First-principles data

## Ba3Bi2O6 (I4/mmm), (100) surface, ending in Ba3Bi2O6 over Ba3Bi2O6
DFT-r2SCAN results
mean of the two principal surface stresses (tension positive): 0.0 N/m

## Sc3NiC4 (Immm, orthorhombic), (100) facet, top layer Sc3NiC4, then Sc3NiC4
DFT-r2SCAN results
mean of the two principal surface stresses (tension positive): 0.0 N/m